Simulation summary

W2CoB2 (tungsten cobalt boride) (space group Immm, #71), r2SCAN structure, axes a < b < c
functional: DFT-PBEsol
ballistic conductance per unit area across the (001) plane: 0.553 ×10¹⁵ S/m²
ballistic conductance per unit area across the (100) plane: 0.713 ×10¹⁵ S/m²
ballistic conductance per unit area across the (010) plane: 0.800 ×10¹⁵ S/m²
ballistic conductance per unit area across the (110) plane: 0.733 ×10¹⁵ S/m²
ballistic conductance per unit area across the (101) plane: 0.690 ×10¹⁵ S/m²
ballistic conductance per unit area across the (011) plane: 0.740 ×10¹⁵ S/m²

intermetallic ZrTi2Ni9 (space group R-3m, #166), r2SCAN structure
functional: DFT-PBEsol
ballistic conductance per unit area across the (0001) plane: 0.221 ×10¹⁵ S/m²
ballistic conductance per unit area across the (10-10) plane: 0.140 ×10¹⁵ S/m²
ballistic conductance per unit area across the (11-20) plane: 0.136 ×10¹⁵ S/m²
ballistic conductance per unit area across the (10-11) plane: 0.147 ×10¹⁵ S/m²